DFT results

The (110) surface plane of B2 AlRu (6.4 Å film) was studied in r2SCAN (remark: doubtful: it includes the strain energy of another functional's geometry), where its surface energy γ equals 2.42 J/m^2.